| Formula | Space group | Functional | Result |
|---|---|---|---|
| lithium tetrafluoroborate | P3121 | r2SCAN | hole mass (along c) 44 m_e |
| AtCuO6Sr | P312 | r2SCAN | hole mass (in the ab plane) 10 m_e; hole mass (along c) 31 m_e |
| Br8Hg2MnRb | P-1 | r²SCAN+U+rVV10 | hole mass (at 13° from the normal to the ab plane) 0.81 m_e; hole mass (at 14° from [1−10]) 1.7 m_e; hole mass (at 6° from [110]) 8.0 m_e |
| AgAsS3 | Pnma | r²SCAN+rVV10 | hole mass (along b) 0.47 m_e; hole mass (along a) 2.2 m_e; hole mass (along c) 3.0 m_e |
| Ac2IKO8 | P2/m | r2SCAN | hole mass (at 6° from a) 1.6 m_e; hole mass (at 6° from the normal to the ab plane) 6.3 m_e; hole mass (along b) 10 m_e |
| F13KSb4 | I4/m | r²SCAN+rVV10 | hole mass (in the ab plane) 9.5 m_e; hole mass (along c) 4.4 m_e |
| F6HTiTl | P1 | r2SCAN | hole mass (along [111]) 1.4 m_e; hole mass (at 21° from [1−1−1]) 1.8 m_e; hole mass (at 2° from [01−1]) 7.8 m_e |
| Li2Ba2PuO6 | R-3m | r2SCAN | hole mass (in the ab plane) 2.7 m_e |
| F4N2Sn | P-1 | r²SCAN+rVV10 | hole mass (along b) 2.4 m_e; hole mass (at 9° from a) 16 m_e |
| C18H32Cl2N2O4 | P-1 | r²SCAN+rVV10 | hole mass (at 3° from [10−1]) 42 m_e |
| C28H26N2Te2 | P-1 | r²SCAN+rVV10 | hole mass (at 7° from b) 1.2 m_e; hole mass (at 7° from the normal to the bc plane) 3.0 m_e |
| As2Cs3Cu2Rb | Pm | r²SCAN+rVV10 | hole mass (at 7° from [10−1]) 1.1 m_e; hole mass (along b) 1.4 m_e; hole mass (along [101]) 3.8 m_e |
| CaIrO4 | Pc | r2SCAN | hole mass (along c) 3.5 m_e; hole mass (normal to the bc plane) 8.2 m_e; hole mass (along b) 15 m_e |
| HN6P3Sr | P21/c | r2SCAN | hole mass (at 19° from [101]) 3.0 m_e; hole mass (along b) 5.0 m_e; hole mass (at 28° from [10−1]) 16 m_e |
| FeHf2F11 | Ibam | r²SCAN+U | hole mass (along b) 7.6 m_e; hole mass (along a) 11 m_e; hole mass (along c) 25 m_e |
| F6MgMnNa2 | P21/c | r²SCAN+U | hole mass (along b) 14 m_e |